DFT results

Within r2SCAN, CaScNi2Ge2 (calcium scandium nickel germanide) (space group P-3m1) is found to have a theoretical band gap of 0.00 eV.

Within r2SCAN+U+rVV10, KCdTiCl6 (potassium cadmium titanium chloride) (space group C2/c) is found to have a theoretical band gap of 1.85 eV.

intermetallic Cr2Pd9Au (space group P4/mmm) was studied in r2SCAN, where its theoretical band gap equals 0.00 eV.

Within HSE06, YCBr (space group C2/m) is found to have a theoretical band gap of 0.00 eV. Experimentally, YCBr (C2/m) has a band gap of 0 eV (a metal, no gap).

Within HSE06, Ti3Ni4Sb4 (titanium nickel antimonide) (space group I-42m) is found to have a theoretical band gap of 0.82 eV.

KU(PO4)2 (space group R-3) was studied in HSE06, where its theoretical band gap equals 4.03 eV.

C20H28CuN10O8 (space group P-1) was studied in HSE06, where its theoretical band gap equals 4.25 eV.

Within HSE06, Y8CSe3S3 (space group R-3m) is found to have a theoretical band gap of 0.00 eV.

MgRh2PdB (magnesium rhodium palladium boride) (space group P4/mmm) was studied in r2SCAN, where its theoretical band gap equals 0.00 eV.

LiPaTiS4 (lithium protactinium titanium sulfide) (space group Imma) was studied in HSE06, where its theoretical band gap equals 0.42 eV.

Cs2AtBr7 (space group I4/mmm) was studied in HSE06, where its theoretical band gap equals 2.25 eV.

C8H7N5O2 (space group P-1) was studied in HSE06, where its theoretical band gap equals 3.34 eV.